hexagonal MgCu3Zn2 (P6_3/mmc) by optPBE-vdW -> N(E) within ~0.4 eV of EF 0.250 states/eV per atom
ScZrPd6 (P4/mmm), Hf substituting for Zr, 1 in 4 by HSE06 (remark: doubtful) -> N(E) within ~0.4 eV of EF 0.135 states/eV per atom
tetragonal MgRuFeP2 (I-4m2), Ni_Ru, 1 out of 5 by HSE06 -> N(E) within ~0.4 eV of EF 0.272 states/eV per atom
Ti2ZnN (P63/mmc), Ir substituting for Zn, 1 in 8 by HSE06 -> N(E) within ~0.4 eV of EF 0.366 states/eV per atom
tetragonal YUO4 (I4_1/amd) by LDA+U (remark: doubtful) -> N(E) within ~0.4 eV of EF 0.034 states/eV per atom, degree of spin polarisation around EF 97.69 %
CuZn2GaSe4 (R3m) by LDA -> N(E) within ~0.4 eV of EF 0.206 states/eV per atom
CsCl-type PdCu, Lu_Pd, 1 out of 16 by HSE06 -> N(E) within ~0.4 eV of EF 0.206 states/eV per atom
Y2AgZn4Al3 (P-4m2) by LDA (remark: doubtful) -> N(E) within ~0.4 eV of EF 0.391 states/eV per atom